Within HSE06 hybrid DFT, S1 Se2 Sr3 (P-3m1, No. 164) is found to have a theoretical lowest direct band-gap energy E$_{dir}$ of 3.727 eV.
The (100) surface of BaSrCdAs2 (Cmc21) (4.5 Å film) was studied in HSEsol, where its theoretical lowest direct band-gap energy E$_{dir}$ equals 1.399 eV.
a (010)-oriented Cl2 Hg1 O2 Pb2 surface (C2/m, No. 12) (9.7 Å thick layer) was studied in r2SCAN meta-GGA, where its theoretical lowest direct band-gap energy E$_{dir}$ equals 3.026 eV.
Within r2SCAN meta-GGA, the (100) surface of Pb2AuI7 (P-1) (17.3 Å film) is found to have a theoretical lowest direct band-gap energy E$_{dir}$ of 1.191 eV.
a (001)-oriented Ca1 O6 V2 surface (C2/c, No. 15) (5.6 Å thick layer) was studied in HSE06 hybrid DFT, where its theoretical lowest direct band-gap energy E$_{dir}$ equals 4.533 eV.
Within TM, a (001)-oriented C1 O3 Tl2 surface (C2/m, No. 12) (6.4 Å thick layer) is found to have a theoretical lowest direct band-gap energy E$_{dir}$ of 3.102 eV.
The (110) surface of In2SnSe (I-42d) (4.5 Å film) was studied in GW (G0W0@PBEsol), where its theoretical lowest direct band-gap energy E$_{dir}$ equals 2.361 eV.
a (11-20)-oriented Al5 P1 Sb4 surface (R3m, No. 160) (4.3 Å thick layer) was studied in DFT-LDA, where its theoretical lowest direct band-gap energy E$_{dir}$ equals 1.727 eV.
The (001) surface of Y2PbTe4 (C2/m) (13.6 Å film) was studied in DFT-LDA, where its theoretical lowest direct band-gap energy E$_{dir}$ equals 0.594 eV.
Within HISS, full-Heusler Ba$_{2}$AuSb is found to have a theoretical lowest direct band-gap energy E$_{dir}$ of 1.458 eV.
Within HSE06 hybrid DFT, K1 Sc1 Se2 (P-3m1, No. 164) is found to have a theoretical lowest direct band-gap energy E$_{dir}$ of 2.824 eV.
a (100)-oriented Ag1 La1 O1 Se1 surface (P4/nmm, No. 129) (4.1 Å thick layer) was studied in HISS, where its theoretical lowest direct band-gap energy E$_{dir}$ equals 2.329 eV.
Mg2 O3 Zn1 (Cmmm, No. 65) was studied in r²SCAN-L, where its theoretical lowest direct band-gap energy E$_{dir}$ equals 3.733 eV.
Within HSE06 hybrid DFT, a (11-20)-oriented Cd2 In2 O5 surface (R3m, No. 160) (3.5 Å thick layer) is found to have a theoretical lowest direct band-gap energy E$_{dir}$ of 2.221 eV.
a (001)-oriented Se1 Sr3 Te2 surface (Immm, No. 71) (20.6 Å thick layer) was studied in HSE06 hybrid DFT, where its theoretical lowest direct band-gap energy E$_{dir}$ equals 2.188 eV.
Cl1 Cs1 H1 Rb1 (R3m, No. 160) was studied in HSE06 hybrid DFT, where its theoretical lowest direct band-gap energy E$_{dir}$ equals 4.528 eV.
Within HSE06 hybrid DFT, BeP2 (C2/c) is found to have a theoretical lowest direct band-gap energy E$_{dir}$ of 1.669 eV.
Within r²SCAN+rVV10, Cd3 Te4 Zn1 (Pmc2$_{1}$, No. 26) is found to have a theoretical lowest direct band-gap energy E$_{dir}$ of 1.301 eV.
Within N12-SX, Ga2 Po1 Se4 (I4/m, No. 87) is found to have a theoretical lowest direct band-gap energy E$_{dir}$ of 2.646 eV.
Within HSE12+SOC, a (11-20)-oriented N4 Nb3 V1 surface (P3m1, No. 156) (4.7 Å thick layer) (remark: doubtful) is found to have a theoretical lowest direct band-gap energy E$_{dir}$ of 0.691 eV.
Within HISS+SOC, a (100) film of KLiS (about 13 Å thick, with Na for the outermost K) is found to have a theoretical lowest direct band-gap energy E$_{dir}$ of 4.079 eV.
Within HSE06 hybrid DFT, a (010)-oriented Ca1 P4 surface (P2$_{1}$/c, No. 14) (7.7 Å thick layer) is found to have a theoretical lowest direct band-gap energy E$_{dir}$ of 1.393 eV.
Within r²SCAN+SOC, a (100)-oriented Fr1 H2 Na1 surface (P4/nmm, No. 129) (13.5 Å thick layer) is found to have a theoretical lowest direct band-gap energy E$_{dir}$ of 3.071 eV.
a (110)-oriented Al1 Bi1 Te3 surface (P2$_{1}$/m, No. 11) (11.1 Å thick layer) was studied in HSE06 hybrid DFT, where its theoretical lowest direct band-gap energy E$_{dir}$ equals 1.774 eV.
Within r²SCAN-L, Ag2 Cd1 Ge1 Se1 Te3 (Cm, No. 8) (remark: doubtful: the gap is so narrow that the bands may be crossed or inverted) is found to have a theoretical lowest direct band-gap energy E$_{dir}$ of 0.047 eV.
Within HSE06 hybrid DFT, Cs1 F1 H2 Na2 (Immm, No. 71) is found to have a theoretical lowest direct band-gap energy E$_{dir}$ of 4.048 eV and a m$_{h}$* (harmonic average over directions) of 0.995 m0.
Within HSE12, a sheet of CdHgTe2 (P21/c) (2 layers) is found to have a theoretical lowest direct band-gap energy E$_{dir}$ of 1.761 eV.
a (11-20)-oriented Cd3 Mg1 Se1 Te3 surface (P3m1, No. 156) (6.8 Å thick layer) was studied in DFT-LDA, where its theoretical lowest direct band-gap energy E$_{dir}$ equals 1.939 eV.
Within HISS+SOC, Cd1 Fr1 I3 (C2/m, No. 12) is found to have a theoretical lowest direct band-gap energy E$_{dir}$ of 3.884 eV and a m$_{h}$* (harmonic average over directions) of 0.837 m0.
Within HSE06 hybrid DFT, the (001) surface of LiGaSi2O6 (C2/c) (7.4 Å film) is found to have a theoretical lowest direct band-gap energy E$_{dir}$ of 3.908 eV.
Within HSE06 hybrid DFT, a (010)-oriented Cd2 Pb2 Se5 Sn1 surface (R-3m, No. 166) (8.4 Å thick layer) is found to have a theoretical lowest direct band-gap energy E$_{dir}$ of 1.584 eV.
The (010) surface of In3BAs2Sb2 (Cm) (6.3 Å film) was studied in HSE06 hybrid DFT, where its theoretical lowest direct band-gap energy E$_{dir}$ equals 0.789 eV.